Compound	Symmetry	System	Method	Result	experiment
La1 Na1 O6 Sn2	I-42m	-	mBJ	calculated smallest direct gap 3.733 eV	-
C15 HfV2	Fd-3m	-	r²SCAN	density of states at the Fermi level 2.443 states/eV per atom	-
Ba1 F4 Ni1	Cmc21	-0.75% uniaxial deformation along [100]	LAK	largest spin moment on one atom 1.785 μB	unstrained Ba1 F4 Ni1 (orthorhombic, Cmc21): ordered moment = 1.96 μB (for Ni, 4.2 K)
Sb	-	2D slab	LDA	ionization energy 5.08 eV	-
AgScSe2	P4/mmm	-	LDA	density of states within about 0.2 eV of the Fermi level 0.343 states/eV per atom; mean Fermi velocity 5.070 10⁵ m/s	-
Co5 In6 Si3 Tm7	P-6	-	GGA-PBE	formation energy -0.51 eV per atom	-
B1 C1 V1	P-6m2	(11-20) biaxial strain, ε = +2.4%	RPBE	density of states within about 0.2 eV of the Fermi level 0.601 states/eV per atom; mean Fermi velocity 3.993 10⁵ m/s	-
PbO	-	sheet, +1% biaxial strain in its plane	PET-OMat-S (machine-learned potential)	energy relative to the unstrained cell 0.895 meV/atom; mean in-plane stress, positive in tension 0.397 N/m	-